Calculated properties

SevenNet-l3i5 (machine-learned potential) gives PbCdBr₆ (R-3) a formation energy from the elements of -0.63 eV/atom.
RPA@r2SCAN predicts that HfTi2C3 (P3m1) has a formation energy from the elements of -0.20 eV/atom.
MACE-MPA-0 (machine-learned potential) predicts that GaAl3P3N (Amm2) has a formation energy from the elements of -0.55 eV/atom.
HSE06 hybrid DFT predicts that CaZnAgGa (F-43m) (remark: doubtful: it includes the strain energy of another functional's geometry) has a formation energy from the elements of -0.18 eV/atom.